Simulation summary

Q: What does HSE06 give for Ge incorporated on the Al sublattice paired with Be incorporated on the Al sublattice in aluminum nitride (AlN) (charge +1, spin 1/2, about C1 symmetry, nucleus: Be with 3 N at 1.70 to 1.77 Å, part of the defect, 2.56 Å from the atom with the most spin)?
A: The smallest-magnitude principal ⁹Be hyperfine value is 0.32 MHz, the ⁹Be hyperfine eigenvalue with the intermediate magnitude is 2.15 MHz and the largest-magnitude principal ⁹Be hyperfine value is 2.21 MHz.